Calculated properties

With r2SCAN+rVV10, we obtain for Al$_3$PAs$_2$ [C2, #5] an electron band mass of 0.30 m_0.

With DFT (PBEsol), we obtain for LaYbH2O4 [Pm] an electron band mass of 0.51 m_0.